First-principles data

rev-vdW-DF2 predicts that NO(ads) on Ru(10-15) (slab cell with a surface area of 1.35 nm²) has a work function (17.7 per nm²) of 5.96 eV and a mean Bader charge per adsorbate (17.7 per nm²) of -0.39 e.